First-principles data

CaAl2Si3O10·3H2O in Cc by r²SCAN => effective mass of conduction electrons along a direction inclined 17° to the reciprocal lattice vector a* 0.51 m_e, me* perpendicular to that axis 0.52 m_e
Ge1 Mg3 N4 Sr1 in I41/a by r2SCAN shifted to the HSE06 gap => direct optical absorption onset E_onset at 1 μm⁻¹ 3.56 eV, computed onset–gap separation (E_onset − E_gap) 0.14 eV, direct optical absorption onset E_onset at 10 μm⁻¹ 4.44 eV, direct absorption coefficient at 589 nm 0.00 per μm, ideal solar conversion efficiency of a 0.5 micron thick PV cell without phonon-assisted absorption 1.0 %
Ca1 Si1 Zn3 in Imma by r²SCAN => small-sphere absorption in water over the 400–700 nm range 11 μm²/μm³, small-sphere absorption in water over the 700–1350 nm range 7.1 μm²/μm³
Mg1 Pd6 Te2 in P-62m by r²SCAN => unscreened Drude ħω_p 3.61 eV, lowest bare plasma energy over all polarisations 3.37 eV, first (lowest) plasmon energy 18.20 eV, opaque-surface solar absorptance α_sol 42 %, visible light transmission (VLT) through a 10 nm film 21 %, width of the energy range where the principal components of Re ε differ in sign 0.00 eV
Bi1 K2 Pu1 S4 in P2/m by r2SCAN+rVV10 => effective mass of electrons 21.00 m_e
Ag3 Cl7 Cr1 in Cm by r2SCAN+U+rVV10 => net magnetization 0.12 T, spin polarization at the Fermi level 11 %
As1 Cu1 O6 Sb1 in C2/c by r2SCAN shifted to the HSE06 gap => direct optical absorption onset E_onset at 1 μm⁻¹ 3.73 eV, computed onset–gap separation (E_onset − E_gap) 0.12 eV, direct optical absorption onset E_onset at 10 μm⁻¹ 4.35 eV, direct absorption coefficient at 589 nm 0.00 per μm, ideal solar conversion efficiency of a 0.5 micron thick PV cell without phonon-assisted absorption 0.5 %
As3 La6 P2 Te1 in C2/m by r2SCAN+rVV10 => elastic modulus c11 162 GPa, elastic modulus c12 25.8 GPa, elastic modulus c13 30.1 GPa, elastic modulus c22 127 GPa, elastic modulus c23 64.0 GPa, elastic modulus c33 122 GPa
Cu1 Sr1 Zn1 in C2/m by r²SCAN => per-atom electron population of the occupied Cu(3d) states 9.9, occupied Cu 3d band center relative to the Fermi level -3.03 eV, per-atom electron population of the occupied Zn(3d) states 10, occupied Zn 3d band center relative to the Fermi level -7.32 eV
Ca2Au2Bi in P4/mbm by r2SCAN+rVV10 => avg. Bader charge (Ca) 1.41 e, avg. Bader charge (Au) -1.14 e, avg. Bader charge (Bi) -0.54 e
Al3 Au4 La2 Sn1 in P-4m2 by r²SCAN => width of the energy range where the principal components of Re ε differ in sign 0.00 eV, interband ε2 averaged over 800–2500 nm 23
Cu4 Ga3 Ge1 Sr2 in P-4m2 by r²SCAN => Drude plasma frequency 4.96 eV, √⟨v_F²⟩ 6.51 ×10⁵ m/s, resistivity–mean free path product (ρλ) 13.8 ×10⁻¹⁶ Ω m², plasma frequency along the direction where it is lowest 2.68 eV, largest principal value of ωp 5.77 eV, resistivity scaling figure of merit ρλ for the best axis 10.3 ×10⁻¹⁶ Ω m²
Au2 In4 Sc5 in Pbam by r²SCAN => Sc-3d N(EF) per eV per Sc atom 0.84, Au-5d N(EF) per eV per Au atom 0.076, In-5s N(EF) per eV per In atom 0.025, In-5p N(EF) per eV per In atom 0.23
Bi2 Mg1 Y1 in P4/nmm by r2SCAN+rVV10 => electric field gradient (EFG) Vzz at yttrium nuclei -2.58 ×10²¹ V/m², quadrupole asymmetry parameter for yttrium 0.00, electric field gradient (EFG) Vzz at magnesium nuclei 0.02 ×10²¹ V/m²
In2 Nb1 Ti3 in Cmmm by r²SCAN => worst-axis ρ0λ 37.0 ×10⁻¹⁶ Ω m²
C6H7ClCoN2O3 in P21/c by r2SCAN+rVV10 => electric field gradient (EFG) Vzz at cobalt nuclei -16.0 ×10²¹ V/m², quadrupole asymmetry parameter for cobalt 0.53, magnitude of the Co quadrupole coupling constant 162 MHz, maximum cobalt nuclear quadrupole resonance (NQR) frequency 33.8 MHz, electric field gradient (EFG) Vzz at chlorine nuclei 7.52 ×10²¹ V/m², quadrupole asymmetry parameter for chlorine 0.14
Ca1 Cu2 La2 in P4/mbm by r²SCAN => density of states at the Fermi energy 1.00 per eV per atom
Gd1 La2 O7 Sb1 in Imma by r²SCAN => energy separation to the next valence band of the same spin 0.16 eV
Ir2 Pt1 Ti3 in Cmmm by r²SCAN => absolute local spin moment on Ti including SOC 0.34 μB
ordered TiCoIrGa0.5Al0.5 in P-4m2 by r²SCAN => shear modulus of elasticity 98.3 GPa, Young's modulus E 255 GPa, Poisson coefficient 0.30, ρ_calc 10.7 g/cm³, incompressibility K 210 GPa, universal anisotropy 0.64
Sc3OsC3 in Cmcm by r²SCAN => unscreened Drude ħω_p 2.68 eV, lowest bare plasma energy over all polarisations 1.98 eV, first (lowest) plasmon energy 11.81 eV, opaque-surface solar absorptance α_sol 55 %, visible light transmission (VLT) through a 10 nm film 38 %, width of the energy range where the principal components of Re ε differ in sign 0.00 eV
Ni3 Pt1 Si4 in Pm by r²SCAN => ε1 at 633 nm 7.4, ε″(633 nm) 19
C13H13Cl2NO in P21 by r2SCAN+rVV10 => electric field gradient (EFG) Vzz at oxygen nuclei -23.7 ×10²¹ V/m², quadrupole asymmetry parameter for oxygen 0.86, magnitude of the O quadrupole coupling constant 14.6 MHz, maximum oxygen nuclear quadrupole resonance (NQR) frequency 3.96 MHz, electric field gradient (EFG) Vzz at nitrogen nuclei -13.4 ×10²¹ V/m², quadrupole asymmetry parameter for nitrogen 0.67
LaAu2Al2 in P4/nmm by r²SCAN => atomic volume 21 Å³/atom